AgSb2F11 (I4/mcm) / DFT (r2SCAN) / energy offset between the first and second valence bands: 0.00 eV
trigonal cesium rubidium hydride (Cs2RbH3) (P-3m1) / r2SCAN+rVV10 / energy offset between the first and second valence bands: 0.53 eV
Cs5NbS4Br2 (Amm2) / r2SCAN+rVV10 / energy offset between the first and second valence bands: 0.00 eV
K3Ag3Bi2 (R-3m) / r2SCAN+rVV10 / energy offset between the first and second valence bands: 0.00 eV
orthorhombic Bi2AgSbS5 (Cmc21) / r2SCAN+rVV10 / energy offset between the first and second valence bands: 0.10 eV
monoclinic cesium gallium antimonide (Cs6GaSb3) (P21/m) / r2SCAN+rVV10 / energy offset between the first and second valence bands: 0.07 eV
triclinic C32H16I2N8Sn (P-1) / r2SCAN+rVV10 / energy offset between the first and second valence bands: 0.38 eV
α-cadmium diphosphide / DFT (r2SCAN) / energy offset between the first and second valence bands: 0.15 eV
tetragonal MgBa2S2Br2 (I4/mmm) / r2SCAN+rVV10 / energy offset between the first and second valence bands: 0.36 eV
rhombohedral In2SrAs2O7 (R32) / DFT (r2SCAN) / energy offset between the first and second valence bands: 0.08 eV
monoclinic Ag2Y2SeS3 (Cm) / DFT (r2SCAN) / energy offset between the first and second valence bands: 0.49 eV
C7H2Ag2O6 (C2/c) / r2SCAN+rVV10 / energy offset between the first and second valence bands: 0.00 eV
monoclinic KCs2BP2 (C2/m) / r2SCAN+rVV10 / energy offset between the first and second valence bands: 0.00 eV
Y3Ag4AsS8 (R-3m) / DFT (r2SCAN) / energy offset between the first and second valence bands: 0.10 eV
triclinic C12H6N4O2S (P-1) / r2SCAN+rVV10 / energy offset between the first and second valence bands: 0.00 eV
YAgCdF6 (P42nm) / DFT (r2SCAN) / energy offset between the first and second valence bands: 0.00 eV
monoclinic C6H8CdN6O6 (P21/c) / r2SCAN+rVV10 / energy offset between the first and second valence bands: 0.00 eV
C15H16N2O6 (P21) / r2SCAN+rVV10 / energy offset between the first and second valence bands: 0.00 eV
hexagonal YHAt2 (P63/mmc) / r2SCAN+rVV10 / energy offset between the first and second valence bands: 0.05 eV
monoclinic C4HN5 (P21/c) / r2SCAN+rVV10 / energy offset between the first and second valence bands: 0.00 eV
monoclinic KC6OF5·2H2O (C2/c) / r2SCAN+rVV10 / energy offset between the first and second valence bands: 0.57 eV
monoclinic C11H16O8 (P21) / r2SCAN+rVV10 / energy offset between the first and second valence bands: 0.07 eV
RbLi3Pa4O12 (Im-3) / DFT (r2SCAN) / energy offset between the first and second valence bands: 0.00 eV
K5InBr6 (C2/m) / r2SCAN+rVV10 / energy offset between the first and second valence bands: 1.42 eV
orthorhombic magnesium cadmium sulfide (MgCd2S3) (Imm2) / DFT (r2SCAN) / energy offset between the first and second valence bands: 0.00 eV
antifluorite sodium selenide (Fm-3m) / r2SCAN+rVV10 / energy offset between the first and second valence bands: 0.00 eV
trigonal Rb2ZrAs2O8 (P-3) / DFT (r2SCAN) / energy offset between the first and second valence bands: 0.00 eV
monoclinic (NH4)2C6O8N6 (C2/m) / r2SCAN+rVV10 / energy offset between the first and second valence bands: 1.13 eV
CsRbSr2Bi2 (P4mm) / r2SCAN+rVV10 / energy offset between the first and second valence bands: 0.00 eV
trigonal barium gallium titanium oxide (Ba3Ga2TiO8) (P-3m1) / DFT (r2SCAN) / energy offset between the first and second valence bands: 0.00 eV
orthorhombic palladium selenite (Pnma) / DFT (r2SCAN) / energy offset between the first and second valence bands: 0.00 eV
rhombohedral TiLa2P2N6 (R-3m) / DFT (r2SCAN) / energy offset between the first and second valence bands: 0.73 eV